Simulation summary

Cu$_3$In$_2$AlO$_6$(100) [C2/m], 5.1-Å-thick slab by DFT-PBEsol → specific surface energy 1.34 J m-2
Mg2OsH6 [Fm-3m], (111) surface, 15.3 Å film by DFT-PBEsol → specific surface energy 0.55 J m-2
K2S [Fm-3m], (111) surface, 12.9 Å film by PW91 (remark: doubtful: it includes the strain energy of another functional's geometry) → specific surface energy 0.17 J m-2
PbBi(001) [Fm-3m], 16.0-Å-thick slab by RPBE (remark: doubtful: it includes the strain energy of another functional's geometry) → specific surface energy 0.12 J m-2